Q: What does PET-MAD-S 1.6+D3(BJ) (machine-learned potential) give for Bi₃SbSe₂STe₃ (space group #8)?
A: The formation enthalpy is -0.3 eV atom⁻¹.

Q: What does DFT (PBE) give for Mn₃Al (space group #225) (remark: not the ground state; doubtful: the run may have ended in a false, metastable or unconverged electronic or spin state)?
A: The formation enthalpy is -0.1 eV atom⁻¹.

Q: What does SevenNet-l3i5 (machine-learned potential) give for a sheet of HfTaSe4 (space group P2/m) (1 layer) (remark: doubtful: it includes the strain energy of another functional's geometry)?
A: The formation enthalpy is -1.0 eV atom⁻¹.

Q: What does PBE+D3(BJ) give for an isolated sheet of Hf₃S₅Se (space group #146) (1 layer)?
A: The formation enthalpy is -1.5 eV atom⁻¹.

Q: What does DFT-LDA give for Zr3Ga2 (space group P4/mbm) (remark: doubtful: it includes the strain energy of another functional's geometry)?
A: The formation enthalpy is -0.6 eV atom⁻¹.

Q: What does r2SCAN+rVV10 give for InGa₂Sb₃ (space group #119) (remark: doubtful: it includes the strain energy of another functional's geometry)?
A: The formation enthalpy is -0.2 eV atom⁻¹.

Q: What does DFT (PBE) give for CuInSSe (space group Cc)?
A: The formation enthalpy is -0.5 eV atom⁻¹.

Q: What does rev-vdW-DF2 give for wurtzite InAs (space group P63mc) (remark: doubtful: it includes the strain energy of another functional's geometry)?
A: The formation enthalpy is -0.2 eV atom⁻¹.
Experimentally, InAs (F-43m) has a formation enthalpy of -58.6 kJ/mol (298 K).